First-principles data

tetragonal VCr2Mn3 (space group P4/mmm) / PET-OMat-S (machine-learned potential) / shear modulus (Hill average) 102.3 GPa / Young's modulus (Hill average) 261.7 GPa / elastic constant C11 351.3 GPa / elastic constant C12 120.2 GPa / elastic constant C13 120.6 GPa / elastic constant C33 349.3 GPa